crystal & space group & system & functional & remark & segregation energy (on the site nearest the fault plane, negative if bound) [eV] \\
\hline
Os & P6$_3$/mmc, no. 194 & rhodium on an osmium site at an I2-type (0001) stacking fault & PBEsol on r²SCAN geometries & not checked against measurements & -0.223 \\